Simulation summary

* Cu9PtZn2Ni3 [Cm]: HISS calculated band gap 0.00 eV